Substitutional C on the As site paired with an As antisite on the Ga site in ZB GaAs (q = -1, C3v) was studied in HSE06 at r²SCAN's lattice (remark: the cell may be too small), where its C–Ga separation averaged over 3 neighbours of the defect's carbon atom (64-site supercell, single-k-point sampling) equals 2.059 Å.